Calculated properties

- Ti₃VB₄CO (R3m): r2SCAN meta-GGA phonon-limited resistivity at 300 K along the best direction in r2SCAN 22.90 μΩ cm, ratio of the highest to the lowest resistivity by direction in r2SCAN 7.10, phonon-limited resistivity at 77 K by Ziman's formula 1.49 μΩ cm, rise of the phonon-limited resistivity with temperature at 300 K in r2SCAN 0.471 % per K, Drude lifetime of the electrons at 300 K in r2SCAN 15.6 fs, plasma energy in r2SCAN 3.13 eV
- Ca-Bi compound CaBi₂ (I4₁/amd): r2SCAN meta-GGA phonon-limited resistivity at 300 K along the best direction in r2SCAN 27.80 μΩ cm, ratio of the highest to the lowest resistivity by direction in r2SCAN 10.97, phonon-limited resistivity at 77 K by Ziman's formula in r2SCAN 9.19 μΩ cm, rise of the phonon-limited resistivity with temperature at 300 K in r2SCAN 0.339 % per K, Drude lifetime of the electrons at 300 K in r2SCAN 6.5 fs, plasma energy in r2SCAN 4.34 eV
- HfTi3Ir4GeSb3 (R3m): r2SCAN meta-GGA phonon-limited resistivity at 300 K along the best direction in r2SCAN 158.63 μΩ cm, ratio of the highest to the lowest resistivity by direction in r2SCAN 1.51, phonon-limited resistivity at 77 K by Ziman's formula in r2SCAN 24.34 μΩ cm, rise of the phonon-limited resistivity with temperature at 300 K in r2SCAN 0.371 % per K, Drude lifetime of the electrons at 300 K in r2SCAN 8.2 fs, plasma energy in r2SCAN 1.82 eV
- K-Hg compound KHg₂ (Imma): r2SCAN meta-GGA phonon-limited resistivity at 300 K along the best direction in r2SCAN 47.70 μΩ cm, ratio of the highest to the lowest resistivity by direction in r2SCAN 1.41, phonon-limited resistivity at 77 K by Ziman's formula in r2SCAN 14.08 μΩ cm, rise of the phonon-limited resistivity with temperature at 300 K in r2SCAN 0.335 % per K, Drude lifetime of the electrons at 300 K in r2SCAN 4.7 fs, plasma energy in r2SCAN 4.28 eV
- titanium indium nitride (Ti₂InN) (P6₃/mmc): r2SCAN meta-GGA phonon-limited resistivity at 300 K along the best direction in r2SCAN 32.80 μΩ cm, ratio of the highest to the lowest resistivity by direction in r2SCAN 1.09, phonon-limited resistivity at 77 K by Ziman's formula in r2SCAN 2.89 μΩ cm, rise of the phonon-limited resistivity with temperature at 300 K in r2SCAN 0.424 % per K, Drude lifetime of the electrons at 300 K in r2SCAN 12.6 fs, plasma energy in r2SCAN 3.40 eV
- actinium palladium germanide (AcPdGe₃) (I4mm): r2SCAN meta-GGA phonon-limited resistivity at 300 K along the best direction in r2SCAN 12.07 μΩ cm, ratio of the highest to the lowest resistivity by direction in r2SCAN 3.36, phonon-limited resistivity at 77 K by Ziman's formula in r2SCAN 2.82 μΩ cm, rise of the phonon-limited resistivity with temperature at 300 K in r2SCAN 0.353 % per K, Drude lifetime of the electrons at 300 K in r2SCAN 12.4 fs, plasma energy in r2SCAN 5.00 eV
- CrB-type YGe: r2SCAN meta-GGA phonon-limited resistivity at 300 K along the best direction in r2SCAN 13.93 μΩ cm, ratio of the highest to the lowest resistivity by direction in r2SCAN 6.70, phonon-limited resistivity at 77 K by Ziman's formula in r2SCAN 4.37 μΩ cm, rise of the phonon-limited resistivity with temperature at 300 K in r2SCAN 0.360 % per K, Drude lifetime of the electrons at 300 K in r2SCAN 11.6 fs, plasma energy in r2SCAN 3.86 eV
- Tb2GeSiH2 (Amm2): r2SCAN meta-GGA phonon-limited resistivity at 300 K along the best direction in r2SCAN 15.46 μΩ cm, ratio of the highest to the lowest resistivity by direction in r2SCAN 2.21, phonon-limited resistivity at 77 K by Ziman's formula in r2SCAN 3.49 μΩ cm, rise of the phonon-limited resistivity with temperature at 300 K in r2SCAN 0.414 % per K, Drude lifetime of the electrons at 300 K in r2SCAN 18.2 fs, plasma energy in r2SCAN 3.40 eV
- lithium nickel silicide (LiNi₂Si) (Fm-3m): r2SCAN meta-GGA phonon-limited resistivity at 300 K along the best direction in r2SCAN 6.36 μΩ cm, ratio of the highest to the lowest resistivity by direction in r2SCAN 1.00, phonon-limited resistivity at 77 K by Ziman's formula in r2SCAN 0.81 μΩ cm, rise of the phonon-limited resistivity with temperature at 300 K in r2SCAN 0.385 % per K, Drude lifetime of the electrons at 300 K in r2SCAN 15.8 fs, plasma energy in r2SCAN 6.98 eV
- lithium silver antimonide (LiAgSb) (F-43m): r2SCAN meta-GGA phonon-limited resistivity at 300 K along the best direction in r2SCAN 12.88 μΩ cm, ratio of the highest to the lowest resistivity by direction in r2SCAN 1.00, phonon-limited resistivity at 77 K by Ziman's formula in r2SCAN 2.42 μΩ cm, rise of the phonon-limited resistivity with temperature at 300 K in r2SCAN 0.354 % per K, Drude lifetime of the electrons at 300 K in r2SCAN 10.1 fs, plasma energy in r2SCAN 6.15 eV
- Sc₂H₂S (P6₃/mmc): r2SCAN meta-GGA phonon-limited resistivity at 300 K along the best direction in r2SCAN 25.66 μΩ cm, ratio of the highest to the lowest resistivity by direction in r2SCAN 1.26, phonon-limited resistivity at 77 K by Ziman's formula in r2SCAN 2.35 μΩ cm, rise of the phonon-limited resistivity with temperature at 300 K in r2SCAN 0.415 % per K, Drude lifetime of the electrons at 300 K in r2SCAN 24.7 fs, plasma energy in r2SCAN 2.68 eV
- yttrium cobalt germanide (YCoGe₂) (Cmcm): r2SCAN meta-GGA phonon-limited resistivity at 300 K along the best direction in r2SCAN 14.23 μΩ cm, ratio of the highest to the lowest resistivity by direction in r2SCAN 4.30, phonon-limited resistivity at 77 K by Ziman's formula in r2SCAN 3.48 μΩ cm, rise of the phonon-limited resistivity with temperature at 300 K in r2SCAN 0.359 % per K, Drude lifetime of the electrons at 300 K in r2SCAN 10.8 fs, plasma energy in r2SCAN 4.65 eV